Simulation summary

Compound & Symmetry & Functional & Result \\
\hline
Li9Ca2AlNF13 & I4mm, #107 & r2SCAN & density 2.96 g/cm³; energy above competing phases 36 meV/atom; cohesive energy 4.73 eV/atom \\
Sr3Sc3Sb4 & C2/m, #12 & r2SCAN & density 4.72 g/cm³; energy above competing phases 29 meV/atom; cohesive energy 3.87 eV/atom; states at Fermi level 0.25 per eV per atom \\